Relaxed structures from a DFT study of interstitial H near the interface of orthorhombic Hf0.5Zr0.5O2(100) on amorphous SiO2

They can include metastable forms and reference structures, such as a clean host or a free molecule. Learned potentials proposed many of the starting structures, and made any amorphous part.

A periodic cell (HHf25O174Si37Zr25, net moment 1 μB), relaxed in r2SCAN:
262
Lattice="11.3069 0 0 0.0483 11.343 0 0 0 25.8547" pbc="T T T"
O 9.668 7.998 0
O 11.178 10.273 0.02
O 6.716 1.074 0.152
O 2.858 6.018 0.152
O 4.925 7.66 0.223
O 7.245 8.847 0.249
O 9.293 1.893 0.293
O 0.327 6.786 0.309
O 4.857 4.12 0.387
O 2.432 10.93 0.378
Zr 9.099 4.128 0.94
Hf 1.078 4.982 0.946
Zr 2.404 1.845 0.954
Hf 3.54 9.311 1.07
Zr 11.28 8.611 1.182
Hf 5.89 2.784 1.349
Zr 4.626 5.843 1.287
Zr 6.819 10.701 1.27
Hf 10.454 0.61 1.429
Hf 8.213 7.403 1.391
O 8.786 10.739 1.73
O 4.237 1.596 1.775
O 10.905 3.692 1.818
O 6.58 6.197 1.841
O 1.846 8.447 1.877
O 7.672 3.321 2.414
O 2.01 3.41 2.439
O 5.309 10.085 2.405
O 0.925 1.088 2.454
O 3.182 5.586 2.65
O 8.88 5.612 2.572
O 9.897 7.928 2.552
O 6.471 1.023 2.732
O 4.146 7.917 2.655
O 11.025 10.236 2.68
O 0.683 6.126 2.926
O 5.267 4.036 2.988
O 7.471 8.672 2.962
O 3.001 10.72 3.022
O 9.774 1.619 3.099
Zr 4.592 0.511 3.622
Zr 0.243 2.853 3.614
Zr 7.043 5.116 3.639
Zr 2.407 7.33 3.617
Zr 9.257 9.695 3.719
Hf 7.936 1.814 4.006
Hf 3.406 4.082 4.011
Hf 10.287 6.303 4.006
Hf 5.637 8.59 3.959
Hf 1.246 10.882 3.977
O 3.482 1.988 4.454
O 10.315 4.241 4.502
O 5.8 6.529 4.453
O 1.227 8.794 4.492
O 8.074 11.098 4.515
O 0.496 1.279 5.027
O 7.277 3.552 5.033
O 5.049 10.334 5.034
O 2.732 5.814 5.118
O 9.556 8.092 5.053
O 1.66 3.555 5.228
O 8.451 5.829 5.212
O 6.155 1.29 5.313
O 3.929 8.08 5.26
O 10.699 10.383 5.267
O 9.155 2.009 5.742
O 4.667 4.255 5.698
O 0.167 6.523 5.707
O 6.949 8.807 5.67
O 2.461 11.075 5.714
Zr 2.292 1.797 6.286
Zr 9.081 4.08 6.292
Zr 4.566 6.344 6.277
Zr 0.06 8.634 6.272
Zr 6.845 10.889 6.283
Hf 10.355 0.631 6.608
Hf 5.831 2.873 6.645
Hf 1.333 5.139 6.647
Hf 8.108 7.422 6.594
Hf 3.637 9.672 6.614
O 6.416 6.238 7.091
O 1.914 8.546 7.118
O 4.117 1.73 7.202
O 10.929 3.976 7.157
O 8.675 10.824 7.169
O 0.812 1.128 7.601
O 9.883 7.948 7.646
O 7.591 3.419 7.663
O 3.123 5.652 7.692
O 5.397 10.218 7.667
O 8.764 5.679 7.846
O 11.04 10.216 7.83
O 6.522 1.136 7.944
O 1.973 3.383 7.932
O 4.26 7.976 7.87
O 0.728 6.261 8.341
O 7.507 8.558 8.332
O 9.747 1.758 8.409
O 5.205 3.97 8.388
O 3.049 10.818 8.376
Zr 6.924 5.203 8.916
Zr 2.482 7.445 8.889
Zr 9.226 9.725 8.886
Zr 4.758 0.597 8.957
Zr 0.149 2.899 8.956
Hf 10.185 6.42 9.199
Hf 1.211 10.85 9.166
Hf 7.914 1.911 9.327
Hf 3.379 4.112 9.291
Hf 5.693 8.681 9.299
O 5.684 6.611 9.685
O 1.213 8.793 9.658
O 10.292 4.366 9.846
O 8.291 11.25 9.985
O 0.611 1.24 10.115
O 3.665 2.018 10.083
O 7.35 3.669 10.272
O 2.688 5.853 10.258
O 9.593 8.16 10.252
O 5.101 10.411 10.298
O 8.39 5.978 10.419
O 10.72 10.385 10.368
O 6.149 1.346 10.559
O 1.581 3.564 10.605
O 3.881 8.194 10.557
O 4.627 4.377 10.983
O 11.323 6.582 11.009
O 7.019 8.936 10.966
O 9.153 2.178 11.131
O 2.284 10.875 11.144
Zr 8.951 4.222 11.478
Zr 4.449 6.415 11.478
Zr 0.148 8.68 11.466
Zr 2.091 1.61 11.589
Hf 9.983 0.405 11.675
Zr 6.782 10.936 11.668
Hf 1.196 5.272 11.849
Hf 4.926 2.604 11.852
Hf 8.237 7.542 11.864
O 6.381 6.386 12.167
O 1.86 8.285 12.297
Hf 3.403 9.544 12.27
O 10.82 4.014 12.506
O 8.478 11.086 12.626
O 0.195 1.5 12.674
O 2.965 5.819 12.846
O 3.685 1.06 12.885
O 9.901 8.166 12.918
O 10.976 10.328 12.944
O 8.711 5.746 13.003
O 5.252 10.397 13.143
O 6.162 1.36 13.165
O 4.63 7.743 13.223
O 1.818 3.279 13.332
Si 0.194 2.912 13.447
O 4.444 3.503 13.629
O 7.683 3.679 13.557
Si 6.118 7.215 13.598
O 7.314 8.254 13.576
Si 4.932 0.512 13.835
O 0.745 5.917 13.759
H 7.21 2.881 13.854
Si 10.338 9.289 14.032
O 2.733 9.943 14.138
Si 7.877 5.174 14.282
Si 2.222 6.177 14.32
Si 3.082 3.564 14.446
O 6.499 5.993 14.653
O 0.326 8.776 14.834
O 10.953 2.759 14.911
Si 1.906 9.002 15.146
O 2.768 4.936 15.224
O 2.539 7.503 15.161
O 9.214 9.624 15.15
O 4.802 0.719 15.445
O 2.85 2.368 15.52
O 8.782 5.122 15.6
O 0.397 0.36 15.961
Si 11.052 1.807 16.215
Si 4.119 1.88 16.391
O 9.513 1.564 16.644
O 5.064 3.212 16.552
O 9.61 7.445 16.578
Si 9.255 9.027 16.671
O 1.839 9.623 16.665
Si 9.497 5.865 16.849
Si 0.609 10.564 17.132
O 10.884 5.087 17.151
O 0.548 2.664 17.324
O 7.513 3.118 17.303
O 10.495 9.794 17.398
O 7.824 9.219 17.464
Si 6.06 3.635 17.762
O 3.706 1.435 17.897
Si 8.697 2.202 17.88
Si 11.113 3.831 18.165
O 6.145 5.208 18.165
O 8.7 5.622 18.215
O 0.892 0.03 18.499
O 8.038 0.996 18.713
O 9.741 3.127 18.717
Si 7.094 8.964 18.923
O 5.586 2.801 19.061
Si 7.367 5.856 19.057
O 5.474 9.092 19.19
O 7.334 7.431 19.33
Si 4.285 1.889 19.363
O 0.705 4.288 19.398
O 1.272 6.899 19.688
O 7.796 10.005 19.943
Si 0.341 10.973 19.949
Si 8.463 0.105 19.99
O 0.559 9.389 20.038
O 10.092 11.291 20.02
O 4.754 0.573 20.148
O 3.312 2.692 20.399
Si 1.174 5.441 20.396
O 3.083 8.729 20.403
O 7.477 5.1 20.471
Si 1.541 8.246 20.558
Si 4.689 8.806 20.607
O 2.645 5.133 20.957
O 0.994 0.44 21.139
O 5.09 4.385 21.226
O 8.043 0.921 21.293
O 5.2 7.454 21.347
Si 3.578 3.931 21.45
Si 4.704 0.181 21.724
Si 6.587 4.636 21.734
O 0.176 5.536 21.671
O 5.053 9.948 21.701
O 1.049 7.966 22.083
O 7.222 3.272 22.294
O 3.274 0.456 22.362
Si 7.26 1.674 22.45
Si 1.699 0.668 22.559
O 5.776 1.05 22.563
Si 0.439 6.647 22.828
O 6.493 5.788 22.871
Si 5.456 7.038 22.898
O 3.381 3.683 23.044
O 1.394 2.149 23.143
O 4.073 6.699 23.645
O 10.385 6.793 23.678
O 6.155 8.245 23.745
O 1.242 10.932 23.669
O 8.11 1.401 23.801
O 1.602 6.234 23.854
Si 2.502 2.86 24.135
Si 2.813 6.963 24.664
O 3.296 1.734 24.963
O 2.643 8.492 25.161
Si 7.919 1.911 25.293
Si 10.176 6.453 25.266
Si 5.861 8.69 25.253
Si 1.132 11.107 25.256
O 1.861 3.593 25.486
O 10.673 4.805 25.513
O 7.423 3.415 25.633
O 5.191 10.117 25.636
O 0.577 1.232 25.776
O 8.627 5.907 25.806

A periodic cell (HHf25O174Si37Zr25, net moment 1 μB), relaxed in r2SCAN:
262
Lattice="11.3069 0 0 0.0483 11.343 0 0 0 25.8547" pbc="T T T"
O 9.673 7.991 0
O 11.166 10.273 0.03
O 2.868 6.006 0.145
O 6.718 1.066 0.159
O 4.935 7.649 0.214
O 7.253 8.843 0.245
O 9.294 1.882 0.276
O 0.336 6.784 0.306
O 4.866 4.114 0.392
O 2.426 10.916 0.361
Zr 9.101 4.122 0.939
Zr 2.403 1.841 0.957
Hf 1.084 4.98 0.952
Hf 3.541 9.298 1.046
Zr 11.28 8.607 1.187
Zr 4.632 5.838 1.288
Zr 6.82 10.691 1.274
Hf 10.448 0.614 1.436
Hf 5.896 2.776 1.356
Hf 8.217 7.397 1.392
O 8.785 10.743 1.735
O 4.239 1.591 1.769
O 10.905 3.685 1.819
O 6.585 6.194 1.845
O 1.851 8.441 1.866
O 7.676 3.317 2.422
O 2.013 3.408 2.438
O 5.299 10.081 2.393
O 0.922 1.089 2.46
O 3.182 5.582 2.645
O 8.886 5.608 2.572
O 4.149 7.91 2.643
O 9.897 7.926 2.553
O 6.465 1.021 2.75
O 11.024 10.236 2.682
O 0.686 6.125 2.924
O 5.274 4.034 2.992
O 7.47 8.682 2.95
O 2.993 10.724 3.016
O 9.772 1.619 3.107
Zr 4.575 0.505 3.615
Zr 0.246 2.856 3.618
Zr 7.052 5.112 3.645
Zr 2.412 7.331 3.613
Zr 9.258 9.699 3.719
Hf 5.637 8.589 3.948
Hf 7.935 1.812 4.025
Hf 3.417 4.081 4.012
Hf 10.294 6.302 4.01
Hf 1.241 10.889 3.981
O 3.483 1.991 4.443
O 10.318 4.243 4.507
O 5.809 6.529 4.453
O 1.228 8.798 4.484
O 8.079 11.097 4.518
O 0.495 1.288 5.04
O 5.054 10.337 5.02
O 7.281 3.557 5.058
O 2.742 5.815 5.113
O 9.561 8.096 5.051
O 1.665 3.561 5.221
O 8.459 5.831 5.21
O 3.931 8.081 5.245
O 10.702 10.392 5.275
O 6.193 1.289 5.361
O 4.673 4.25 5.71
O 0.171 6.526 5.71
O 6.954 8.811 5.656
O 2.461 11.085 5.707
O 9.161 2.017 5.757
Zr 2.301 1.812 6.288
Zr 9.095 4.082 6.303
Zr 4.566 6.343 6.276
Zr 0.068 8.64 6.272
Zr 6.848 10.877 6.293
Hf 10.365 0.643 6.624
Hf 8.12 7.429 6.582
Hf 3.638 9.68 6.595
Hf 5.844 2.876 6.678
Hf 1.352 5.139 6.651
O 6.426 6.24 7.096
O 1.924 8.539 7.105
O 4.133 1.727 7.153
O 10.936 3.977 7.162
O 8.674 10.851 7.171
O 0.824 1.148 7.628
O 9.889 7.963 7.639
O 5.392 10.232 7.648
O 7.617 3.433 7.727
O 3.131 5.669 7.69
O 8.771 5.7 7.837
O 4.277 7.982 7.848
O 11.041 10.233 7.839
O 1.987 3.41 7.913
O 6.481 1.189 8.058
O 0.744 6.269 8.342
O 7.514 8.584 8.301
O 9.736 1.755 8.438
O 5.224 3.991 8.409
O 3.043 10.801 8.354
Zr 6.93 5.224 8.906
Zr 2.496 7.45 8.87
Zr 9.221 9.75 8.884
Zr 4.682 0.626 8.983
Zr 0.181 2.898 8.971
Hf 10.206 6.426 9.175
Hf 1.216 10.876 9.187
Hf 3.398 4.055 9.338
Hf 5.699 8.718 9.254
Hf 7.928 1.917 9.378
O 1.201 8.794 9.639
O 5.706 6.64 9.674
O 10.272 4.366 9.811
O 3.51 2.003 9.874
O 8.222 11.262 9.948
O 0.569 1.247 10.169
O 9.612 8.163 10.232
O 2.734 5.862 10.269
O 5.162 10.447 10.279
O 7.272 3.697 10.423
O 8.405 5.981 10.404
O 10.697 10.402 10.381
O 3.89 8.232 10.518
O 1.557 3.619 10.583
O 6.165 1.43 10.867
O 7.066 8.942 10.908
O 4.682 4.366 11.034
O 11.321 6.569 11.015
O 2.319 10.855 11.091
O 9.178 2.222 11.153
Zr 4.465 6.458 11.442
Zr 0.157 8.688 11.441
Zr 9.043 4.278 11.494
Zr 2.218 1.649 11.572
Hf 10.104 0.479 11.7
Zr 6.825 10.861 11.681
Hf 8.282 7.55 11.83
Hf 1.259 5.308 11.858
Hf 5.832 3.115 12.078
O 6.406 6.417 12.155
Hf 3.386 9.559 12.246
O 1.866 8.277 12.282
O 10.879 4.039 12.52
O 8.503 11.231 12.608
O 0.281 1.526 12.713
O 3.036 5.86 12.854
O 9.92 8.199 12.895
O 3.576 1.056 13.015
O 8.781 5.816 13.003
O 11.002 10.352 12.953
O 5.236 10.456 13.116
O 4.65 7.822 13.158
O 1.912 3.363 13.292
O 7.413 3.82 13.265
Si 0.3 2.947 13.449
O 6.163 1.348 13.507
O 7.313 8.368 13.488
O 4.561 3.518 13.63
Si 6.134 7.308 13.552
O 0.816 5.926 13.783
Si 4.752 0.463 13.918
Si 10.37 9.299 14.025
O 2.757 9.943 14.145
H 6.794 1.56 14.206
Si 7.8 5.179 14.153
Si 2.295 6.189 14.334
Si 3.177 3.584 14.412
O 6.513 6.108 14.621
O 0.352 8.767 14.824
O 11.063 2.791 14.917
O 9.228 9.615 15.131
O 2.888 4.954 15.213
O 2.588 7.519 15.18
Si 1.928 9.005 15.155
O 4.687 0.623 15.54
O 2.853 2.399 15.484
O 8.681 4.987 15.494
O 0.351 0.333 15.963
Si 11.069 1.812 16.201
Si 4.037 1.852 16.43
O 9.531 7.359 16.451
O 9.505 1.625 16.581
O 5.049 3.132 16.569
Si 9.241 8.952 16.628
Si 9.405 5.771 16.728
O 1.835 9.63 16.672
O 10.8 5.014 17.065
Si 0.569 10.531 17.13
O 0.55 2.636 17.347
O 7.479 3.06 17.346
O 7.817 9.161 17.428
O 10.487 9.691 17.381
Si 6.021 3.569 17.79
O 3.581 1.454 17.933
Si 8.705 2.175 17.872
Si 11.087 3.821 18.139
O 8.616 5.567 18.107
O 6.078 5.147 18.175
O 0.811 0.019 18.491
O 8.109 0.917 18.674
O 9.734 3.103 18.723
Si 7.098 8.92 18.895
Si 7.329 5.809 19.015
O 5.539 2.729 19.082
O 5.484 9.075 19.179
O 0.677 4.341 19.348
O 7.316 7.382 19.292
Si 4.209 1.86 19.392
O 1.298 6.914 19.685
O 7.821 9.947 19.914
Si 8.466 0.056 19.991
Si 0.337 10.965 19.97
O 4.655 0.522 20.149
O 0.587 9.389 20.051
O 10.089 11.252 20.125
O 3.277 2.674 20.45
O 7.472 5.063 20.433
Si 1.17 5.453 20.378
O 3.107 8.737 20.42
Si 1.569 8.248 20.571
Si 4.715 8.799 20.607
O 2.633 5.121 20.947
O 1.028 0.454 21.122
O 5.081 4.374 21.221
O 7.969 0.888 21.258
O 5.219 7.441 21.34
Si 3.568 3.933 21.467
Si 4.682 0.154 21.733
Si 6.587 4.62 21.709
O 0.172 5.546 21.653
O 5.102 9.936 21.701
O 1.072 7.96 22.092
O 7.226 3.259 22.271
O 3.265 0.378 22.414
Si 7.233 1.662 22.432
O 5.734 1.073 22.543
Si 1.696 0.656 22.566
O 6.51 5.773 22.847
Si 0.449 6.64 22.825
Si 5.472 7.021 22.89
O 1.411 2.144 23.141
O 3.382 3.701 23.063
O 4.087 6.68 23.634
O 10.396 6.787 23.678
O 6.172 8.223 23.742
O 1.19 10.934 23.666
O 8.08 1.385 23.786
O 1.612 6.211 23.844
Si 2.508 2.859 24.144
Si 2.825 6.944 24.652
O 3.303 1.734 24.969
O 2.657 8.475 25.142
Si 5.872 8.68 25.246
Si 7.914 1.902 25.284
Si 10.184 6.448 25.266
Si 1.115 11.105 25.257
O 1.859 3.586 25.493
O 10.678 4.801 25.518
O 7.424 3.406 25.632
O 5.197 10.106 25.622
O 0.575 1.231 25.783
O 8.631 5.901 25.805

A periodic cell (HHf25O174Si37Zr25, charge -1), relaxed in r2SCAN:
262
Lattice="11.3069 0 0 0.0483 11.343 0 0 0 25.8547" pbc="T T T"
O 11.199 10.258 0.021
O 6.74 1.056 0.118
O 2.879 6.007 0.119
O 9.312 1.854 0.24
O 4.943 7.656 0.234
O 0.362 6.779 0.283
O 7.267 8.843 0.265
O 4.893 4.124 0.376
O 2.452 10.926 0.37
Zr 9.114 4.108 0.934
Zr 2.416 1.838 0.959
Hf 1.105 4.981 0.963
Hf 3.557 9.313 1.089
Zr 11.295 8.594 1.186
Hf 5.911 2.773 1.333
Zr 4.637 5.837 1.29
Zr 6.835 10.705 1.278
Hf 10.461 0.601 1.432
Hf 8.23 7.386 1.396
O 8.799 10.731 1.728
O 4.254 1.592 1.766
O 10.918 3.677 1.812
O 6.592 6.19 1.841
O 1.862 8.435 1.87
O 7.679 3.314 2.403
O 2.019 3.398 2.436
O 5.322 10.074 2.407
O 0.932 1.079 2.456
O 3.168 5.573 2.628
O 8.891 5.6 2.575
O 9.909 7.918 2.552
O 6.48 1.021 2.721
O 4.155 7.905 2.669
O 11.033 10.227 2.682
O 0.682 6.121 2.919
O 5.274 4.035 2.977
O 7.486 8.653 2.97
O 3.008 10.712 3.015
O 9.775 1.617 3.088
Zr 4.599 0.506 3.629
Zr 0.251 2.846 3.622
Zr 7.053 5.112 3.649
Zr 2.416 7.324 3.634
Zr 9.266 9.685 3.734
Hf 7.941 1.807 4.018
Hf 3.42 4.075 4.015
Hf 10.295 6.294 4.024
Hf 5.651 8.582 3.976
Hf 1.253 10.874 3.99
O 3.48 1.983 4.438
O 10.32 4.232 4.506
O 5.812 6.517 4.459
O 1.239 8.787 4.494
O 8.075 11.092 4.506
O 0.494 1.276 5.032
O 7.282 3.55 5.048
O 5.052 10.331 5.03
O 2.746 5.806 5.112
O 9.563 8.084 5.061
O 1.665 3.555 5.225
O 8.464 5.821 5.226
O 6.163 1.29 5.309
O 3.938 8.073 5.273
O 10.715 10.372 5.277
O 9.156 2.004 5.744
O 4.67 4.244 5.706
O 0.181 6.517 5.713
O 6.954 8.798 5.677
O 2.465 11.075 5.714
Zr 2.286 1.803 6.3
Zr 9.093 4.074 6.316
Zr 4.561 6.338 6.303
Zr 0.063 8.629 6.303
Zr 6.834 10.886 6.303
Hf 10.354 0.624 6.632
Hf 8.118 7.42 6.619
Hf 3.626 9.67 6.637
Hf 5.84 2.869 6.667
Hf 1.35 5.129 6.673
O 6.421 6.223 7.112
O 1.911 8.534 7.136
O 8.677 10.801 7.145
O 4.118 1.729 7.168
O 10.932 3.975 7.166
O 0.817 1.131 7.621
O 7.607 3.426 7.722
O 3.127 5.654 7.695
O 9.89 7.945 7.66
O 5.384 10.219 7.656
O 6.491 1.156 7.945
O 1.976 3.393 7.928
O 8.772 5.683 7.869
O 4.253 7.966 7.884
O 11.037 10.225 7.863
O 7.499 8.542 8.336
O 9.741 1.734 8.39
O 5.222 3.949 8.421
O 0.734 6.254 8.359
O 3.031 10.807 8.386
Zr 6.926 5.216 8.943
Zr 2.484 7.418 8.928
Zr 9.209 9.745 8.915
Zr 4.709 0.653 8.985
Zr 0.169 2.87 8.976
Hf 10.207 6.405 9.237
Hf 1.207 10.852 9.23
Hf 7.91 1.906 9.341
Hf 5.682 8.687 9.299
Hf 3.402 4.045 9.367
O 5.665 6.59 9.698
O 1.19 8.774 9.684
O 10.286 4.341 9.855
O 8.14 11.233 9.865
O 3.486 1.988 9.961
O 0.608 1.24 10.163
O 5.125 10.449 10.245
O 2.72 5.818 10.276
O 9.593 8.149 10.259
O 7.281 3.697 10.443
O 8.394 5.968 10.437
O 10.667 10.411 10.418
O 6.136 1.458 10.619
O 1.543 3.565 10.596
O 3.863 8.205 10.582
O 9.166 2.167 11.031
O 6.962 8.901 10.951
O 4.623 4.283 11.079
O 11.302 6.493 11.087
O 2.264 10.881 11.175
Zr 9.033 4.251 11.525
Zr 4.411 6.404 11.493
Zr 0.114 8.659 11.481
Zr 2.159 1.688 11.617
Zr 6.712 10.942 11.64
Hf 10.002 0.449 11.798
Hf 8.222 7.567 11.866
Hf 1.171 5.142 12.019
Hf 5.902 3.054 12.138
O 6.36 6.374 12.187
Hf 3.319 9.551 12.344
O 1.798 8.288 12.355
O 8.464 10.891 12.478
O 0.384 1.444 12.675
O 10.789 3.895 12.705
O 3.584 1.086 12.948
O 2.925 5.899 12.866
O 9.885 8.186 12.927
O 8.777 5.826 13.011
O 11.008 10.331 12.995
O 2.041 3.35 13.148
O 5.164 10.403 13.105
O 6.19 1.258 13.154
O 4.6 7.75 13.239
O 7.455 3.83 13.261
O 9.523 1.821 13.607
Si 6.091 7.244 13.6
O 7.282 8.287 13.561
Si 11.049 2.576 13.662
O 4.659 3.506 13.651
Si 4.86 0.536 13.786
O 0.75 5.864 13.898
Si 10.327 9.298 14.041
Si 7.815 5.18 14.166
O 2.681 9.912 14.226
Si 3.19 3.565 14.309
H 8.966 1.698 14.383
Si 2.242 6.167 14.395
O 6.498 6.041 14.66
O 0.266 8.753 14.903
O 9.171 9.686 15.11
O 2.93 4.924 15.176
Si 1.843 8.989 15.238
O 2.492 7.493 15.272
O 4.824 0.704 15.417
O 2.938 2.403 15.434
O 8.722 5.016 15.507
O 0.389 0.402 15.941
Si 11.266 1.968 15.916
Si 4.159 1.889 16.343
O 9.661 1.926 16.343
O 9.46 7.443 16.456
O 5.173 3.157 16.563
Si 9.175 9.039 16.606
Si 9.431 5.852 16.719
O 1.733 9.654 16.747
O 0.722 2.867 17.033
O 10.882 5.189 17.008
Si 0.495 10.63 17.136
O 7.605 3.068 17.417
O 7.74 9.24 17.383
O 10.393 9.811 17.374
Si 8.929 2.245 17.756
Si 6.129 3.564 17.799
O 3.689 1.471 17.855
Si 11.263 3.939 17.979
O 8.7 5.595 18.128
O 6.167 5.144 18.197
O 0.652 0.17 18.494
O 8.525 0.889 18.527
O 9.973 3.152 18.604
Si 7.084 8.977 18.864
Si 7.4 5.855 19.018
O 5.632 2.707 19.08
O 0.86 4.399 19.215
O 7.369 7.442 19.247
O 5.477 9.08 19.187
Si 4.271 1.865 19.333
O 1.398 6.944 19.66
O 7.788 10.06 19.841
Si 8.563 0.101 19.938
O 0.724 9.439 19.918
Si 0.354 10.992 19.987
O 4.649 0.51 20.105
Si 1.266 5.474 20.325
O 3.351 2.698 20.398
O 10.114 11.123 20.356
O 7.536 5.159 20.464
O 3.153 8.751 20.522
Si 1.607 8.28 20.553
Si 4.761 8.82 20.64
O 2.707 5.137 20.944
O 1.102 0.46 21.116
O 7.976 1.056 21.085
O 5.151 4.387 21.218
Si 3.636 3.934 21.446
O 5.289 7.467 21.359
O 0.234 5.552 21.582
Si 4.727 0.186 21.696
Si 6.645 4.673 21.72
O 5.178 9.975 21.704
O 0.983 8.008 22.031
O 7.305 3.324 22.285
O 3.326 0.404 22.416
Si 7.287 1.722 22.36
O 5.786 1.138 22.457
Si 1.753 0.663 22.569
Si 0.451 6.65 22.774
O 6.541 5.799 22.881
Si 5.505 7.047 22.914
O 3.429 3.689 23.041
O 1.452 2.148 23.14
O 4.111 6.708 23.637
O 8.106 1.382 23.723
O 10.406 6.74 23.65
O 1.247 10.936 23.664
O 1.64 6.273 23.783
O 6.194 8.25 23.767
Si 2.551 2.866 24.141
Si 2.837 6.971 24.645
O 3.34 1.743 24.972
Si 7.937 1.887 25.237
O 2.673 8.495 25.153
Si 10.204 6.432 25.253
Si 5.881 8.689 25.274
Si 1.147 11.098 25.257
O 1.887 3.592 25.486
O 10.7 4.792 25.516
O 7.452 3.391 25.599
O 5.208 10.114 25.646
O 0.596 1.224 25.774
O 8.65 5.888 25.803
O 9.691 7.974 25.843
